First-principles data

orthorhombic ordered Ca0.5Sr0.5HfO3 (#38) was studied in mBJ, where its direction-averaged hole mass m_h (harmonic mean) equals 1.570 m₀.